Computed values

* monoclinic HgCd$_{2}$MgS$_{4}$ in Pm, neutral point defect H$_{i}$, relative to the pure elements, supercell of 32 atoms: AM05 (remark: doubtful: it includes the strain energy of another functional's geometry) ΔE$_{f}$ 1.25 eV
* trigonal AlCrF$_{6}$ in P$\bar{3}$1c, neutral point defect V$_{Cr}$, relative to the pure elements, supercell of 48 atoms: DFT-HSE06 (remark: doubtful: it includes the strain energy of another functional's geometry) ΔE$_{f}$ 16.57 eV
* Ca2MgAg3Al4 in P-4m2, neutral Al-on-Ca antisite, 30-atom cell, from the pure elements: PET-MAD-S 1.6 (machine-learned potential) ΔE$_{f}$ 1.48 eV
* tetragonal Rh$_{9}$Nb$_{2}$Sc in P4/mmm, neutral point defect Nb$_{Rh}$ (site 4 of 4), relative to the pure elements, supercell of 48 atoms: BEEF-vdW (remark: doubtful: it includes the strain energy of another functional's geometry) ΔE$_{f}$ 0.69 eV